r2SCAN meta-GGA run on Fe2Pt (I41/amd), point defect He_i finished: binding energy Eb of one inserted He atom = -3.01 eV, volume occupied by a single inserted He atom = 7.7 Å³, change in total cell magnetisation on addition of one helium atom = -0.16 Bohr magnetons
r2SCAN+U+rVV10 run on MnVOF5·4H2O (P21) finished: formation energy per atom = -1.79 eV atom⁻¹
r2SCAN meta-GGA run on Cs8Hg7MnH8F48 (110) (Cm) (remark: perhaps lowered by a distortion) finished: surface energy = 0.20 J m-2
r2SCAN+rVV10 run on Ba2PtGa (001) (Amm2) finished: surface energy = 0.44 J m-2